1. Co4 Cu3 [I4/mmm], with the lattice vectors of Co4Pt3: EAM (force field) K_0 100 GPa
2. MgAt2 [I-42d]: r²SCAN K_0 7 GPa
3. Ag1 Co4 Ti3 [R-3m], with the lattice vectors of Ti3Co4Cu: PET-OMat-S (machine-learned potential) K_0 209 GPa
4. Mg2SnS4 [I-42m]: PET-MAD-S 1.6+D3(BJ) (machine-learned potential) K_0 32 GPa
5. Zr3CrIn2C2 [P3m1]: r²SCAN K_0 123 GPa
6. SrNiGa6 [P4/mmm]: r²SCAN K_0 75 GPa
7. CdZrN2 [I41/amd]: GGA-PBEsol K_0 182 GPa
8. Ga4AlBP6 [P3m1]: PET-OMat-S (machine-learned potential) K_0 84 GPa
9. Ag5 La1 Se4 [C2/m]: PET-OMAD-S (machine-learned potential) K_0 45 GPa
10. Cd1 O6 Te1 Ti1 [P-31c]: SevenNet-l3i5 (machine-learned potential) K_0 103 GPa
11. Cd2 Se1 Te1 [R3m], with the lattice vectors of Hg2SeTe: Stillinger-Weber (force field) K_0 47 GPa
12. Ca1 O6 Sn2 Sr1 [Pmn21]: rigid-ion Morse (force field) K_0 156 GPa
13. Hg1 Mg2 Ti1 [P4/mmm]: GGA-PBEsol K_0 74 GPa
14. Al1 Co4 Hf3 [R-3m]: PET-OMat-S (machine-learned potential) K_0 154 GPa
15. Co3 Nb1 Te4 [P-43m]: PET-OMat-S (machine-learned potential) K_0 36 GPa
16. Po3 Sc4 Te1 [Pm-3m]: r²SCAN K_0 60 GPa